First-principles data

As₂S₂Se (R3m), +0.5% biaxial strain in the (0001) plane; PBEsol+D3; hole effective mass (harmonic mean over directions) 0.449 m₀